Calculations on the Cu–La complex (Cuᵢ–La_Hf) in monoclinic HfO₂ (charge state +2) with r²SCAN (remark: such values missed their lab check) yield an initial-state O 1s BE shift vs. pristine bulk (one atom, 5.4 Å from defect center) of 0.62 eV.